Simulation summary

- cubic Ho$_4$Sb$_3$ (I$\bar{4}$3d): r²SCAN+rVV10 (remark: 4f levels left out) computed E$_{gap}$ with SO coupling 0.00 eV
- La2PtAl3 (P63/mmc): r2SCAN meta-GGA computed E$_{gap}$ with SO coupling 0.00 eV
- Nb3IrPt2 (P4/mmm): r2SCAN meta-GGA computed E$_{gap}$ with SO coupling 0.00 eV
- Ca2MnIr4Ge3 (P-4m2): r2SCAN meta-GGA computed E$_{gap}$ with SO coupling 0.00 eV
- orthorhombic Zr$_2$AuC (Cmcm): r2SCAN meta-GGA computed E$_{gap}$ with SO coupling 0.00 eV
- tetragonal CePo$_2$ (P4/nmm): r²SCAN+rVV10 computed E$_{gap}$ with SO coupling 0.00 eV
- tetragonal V$_2$CuSb$_3$ (P$\bar{4}$m2): r2SCAN meta-GGA computed E$_{gap}$ with SO coupling 0.00 eV
- trigonal Rb$_3$Li$_2$HgF$_8$ (P$\bar{3}$m1): r2SCAN meta-GGA computed E$_{gap}$ with SO coupling 0.00 eV
- tetragonal Y$_2$TiPt$_3$Al$_4$ (P$\bar{4}$m2): r2SCAN meta-GGA computed E$_{gap}$ with SO coupling 0.00 eV
- tetragonal Ti$_3$WGa$_2$ (P4/mmm): r2SCAN meta-GGA computed E$_{gap}$ with SO coupling 0.00 eV
- trigonal Sn$_3$Se$_2$S (P$\bar{3}$m1): r²SCAN+rVV10 computed E$_{gap}$ with SO coupling 0.17 eV
- tetragonal AcRuSbO (P4/nmm): HSE06 hybrid DFT computed E$_{gap}$ with SO coupling 0.00 eV